According to r2SCAN+rVV10, B on Mo's site in 2H-MoTe2 [P63/mmc] (remark: this charge state isn't settled) has a distance from the B atom to its nearest neighbour, Te (charge 0) of 2.24 Å, a displacement of the B atom from the lattice site (charge 0) of 0.95 Å, a distance from the B atom to its nearest neighbour, Te (charge -1) of 2.23 Å and a displacement of the B atom from the lattice site (charge -1) of 0.92 Å.